First-principles data

* monoclinic HfZrO4 [No. 7], C on the O site, polar orthorhombic phase, Hf and Zr in alternate (001) planes, charge +3, spin 1/2, on the O site with 2 Hf and 2 Zr at a mean 2.19 Å, about C1 symmetry, nucleus: Hf with 7 O at 2.03 to 2.25 Å, 3.2 Å from the atom with the most spin: HSE06 hybrid DFT (remark: the isotropic part lacks core polarization) isotropic ¹⁷⁷Hf hyperfine coupling a 30.8 MHz, axial ¹⁷⁷Hf hyperfine coupling b (A∥ = a + 2b) 1.91 MHz
* loss of CO from gas-phase RuF(CO)2⁺ to form RuF(CO)⁺: ωB97M-V//ωB97X-D3(BJ) (remark: not checked against measurements; unsure, as CCSD(T) disagrees; a ground state's spin is unsure) dissociation energy at 0 K 1.67 eV
* hydroxylated monoclinic HfO2(-111) with 2.3 terminal and 2.3 bridging OH/nm², reaction O-Hf(NMe2)3* + H2O → O-Hf(NMe2)2(OH)* + HNMe2 (co-reactant's ligand exchange; following O-H* + Hf(NMe2)4 → O-Hf(NMe2)3* + HNMe2; the grafted Hf is bonded to two O of the surface), surface supercell of 1.31 nm²: transition-state theory on RPBE//r²SCAN+rVV10 (remark: r2SCAN+rVV10 missed its lab check on barriers; the barrier may be largely the molecule's release from another site) log10 of the rate of crossing the barrier in s⁻¹ (from the gas at 1 Torr, per free site, 300 °C) -3.7, log10 of the rate of crossing the barrier in s⁻¹ (from the gas at 1 Torr, per free site, 400 °C) -2.8, log10 of the rate constant of crossing the barrier in s⁻¹ (from the adsorbed state, 100 °C) -2.7, log10 of the rate constant of crossing the barrier in s⁻¹ (from the adsorbed state, 200 °C) 0.6, log10 of the rate constant of crossing the barrier in s⁻¹ (from the adsorbed state, 300 °C) 2.8, log10 of the rate constant of crossing the barrier in s⁻¹ (from the adsorbed state, 400 °C) 4.4
* dissociation of adsorbed SiH2F2 into SiH2F* and F* on Si-terminated t-WSi2(112) (tetragonal): harmonic transition-state theory on r²SCAN+rVV10//rev-vdW-DF2 (remark: the same calculation in rev-vdW-DF2 missed its lab check on barriers) log10 of the forward rate constant in s⁻¹ (200 °C) 5.3, log10 of the forward rate constant in s⁻¹ (300 °C) 6.3, log10 of the forward rate constant in s⁻¹ (400 °C) 7.0, log10 of the backward rate constant in s⁻¹ (300 °C, per site at unit coverages) -2.8, log10 of the reaction probability per collision from the gas (300 °C) -6.7